Computed values

Calculations on the reaction O-H* + MoCp2H2 → O-MoH2(C5H5)* + CpH (MoCp2H2 = bis(cyclopentadienyl)dihydridomolybdenum) on a-HfO2 slab with 6.7 surface OH per nm² (surface cell area 1.19 nm²) with ωB97M-V//r2SCAN+rVV10 (remark: not checked against measurements; one patch of a glass that a learned potential made) yield an adsorbed-product state energy with respect to the isolated reactants of 0.40 eV and an E(separated products) − E(separated reactants), with the surface annealed of 0.69 eV.
Calculations on the reaction Co(CO)3(NO) → Co(CO)3* + NO* at a full inhibitor layer of aniline (bound by aniline → C6H6N* + ½ H2; 4.5 per nm²) on clean (100) surface of TiN (surface cell area 1.78 nm², p = 10 Pa) with transition-state theory on rev-vdW-DF2//r2SCAN+rVV10 (remark: not checked against measurements; a higher saddle may lie on the way; no saddle was found; the product can fall back, so it assumes a further step that takes 1 s; the products lie above the transition state; with estimated vibrations) yield a common logarithm of the net per-site reaction rate in s⁻¹ at 150 °C, competition from other reactions ignored of -41.1, a common logarithm of the net per-site reaction rate in s⁻¹ at 250 °C, competition from other reactions ignored of -36.2 and a common logarithm of the net per-site reaction rate in s⁻¹ at 350 °C, competition from other reactions ignored of -32.9.